Calculations on TaNb₃CN₃ [#25] with LAK yield a DOS within ~0.2 eV of E_F of 0.384 states/eV per atom.